First-principles data

formula & system & method & remark & X-ray absorption onset E_onset at the O K edge (0.25 Mb criterion) [eV] & intensity-weighted mean energy of the O K-edge absorption (528–548 eV) [eV] & oxygen K-edge absorption peak energy (1st of 3 peaks) [eV] & energy position of oxygen K-edge XANES peak 2 of 3 [eV] & energy of the 3rd of 3 peaks in the O K-edge XAS spectrum [eV] \\
\hline
amorphous Ga-Zn oxide (Ga:Zn = 5:1) & O atom (neighbours Ga at 1.89 Å (which has 5 O), Ga at 1.90 Å (5 O), Zn at 1.90 Å (5 O)), defect-free, quenched sample 2, 1 eV broadening, energy scale calibrated to ZnO's measured peak & LAK with a full core hole on r2SCAN geometries & such values missed their lab check; a learned potential made the glass & 532.04 & 539.16 & 534.1 & 537.0 & 541.1 \\